First-principles data

antipolar Pbca Hf0.5Zr0.5O2 (100) slab in vacuum (6 cation layers), hkl relative to a 10.0 Å × 5.2 Å × 5.1 Å cell, alternating Hf and Zr cation planes, each surface covered with 1 H2O per 27 Å² cell by r2SCAN+rVV10 (remark: not checked against measurements) → surface stress f along the 5.06 Å cell axis (f > 0 for tension) -2.82 N/m, transverse surface stress (90° to the 5.06 Å cell axis, tensile > 0) 0.43 N/m, surface shear stress magnitude along the 5.06 Å cell vector 0.01 N/m
free-standing (101) slab of polar orthorhombic (Pca21) ZrO2 with 8 cation layers, c as polar axis, N and F replacing O on the (+) and (−) surfaces respectively, 1 each per 37 Å² cell by r2SCAN+rVV10 (remark: not checked against measurements) → surface stress f along the 5.06 Å cell axis (f > 0 for tension) -2.89 N/m, transverse surface stress (90° to the 5.06 Å cell axis, tensile > 0) 2.27 N/m, surface shear stress magnitude along the 5.06 Å cell vector 0.61 N/m